* Ta3NbFe2 (P4/mmm): r2SCAN mean Bader effective charge Q$_B$ of Ta 0.49 e, mean Bader effective charge Q$_B$ of Nb 0.13 e, mean Bader effective charge Q$_B$ of Fe -0.79 e